{"compound": "Cu2Al2SeS3", "space_group": "Pm", "method": "DFT-r2SCAN", "formation enthalpy [eV per atom]": -0.8}
{"compound": "Ru2AuAl3", "space_group": "Cmmm", "method": "DFT-r2SCAN", "formation enthalpy [eV per atom]": -0.7}